Calculated properties

a free-standing (111) film of 6 cation layers cut from monoclinic (P21/c) Hf0.5Zr0.5O2 (Hf and Zr in alternate planes, bare, doped with 2 Y for Hf and 1 O vacancy per 49 Å² cell, dopants in the outermost cation layer) was studied in one-shot HSE06 on r2SCAN+rVV10 orbitals and geometries (remark: not checked against measurements), where its dissolution energy of bixbyite Y2O3 with displaced host cations forming monoclinic HfO2 equals -0.277 eV per Y.